Task: estimate the r2SCAN+rVV10 result for K2PmScSe4 (P2/m).
Answer: cell volume per atom 27.9 Å^3/atom

Q: What does r2SCAN give for Sr3GaRhO6 (R-3c)?
A: The cell volume per atom is 13.2 Å^3/atom.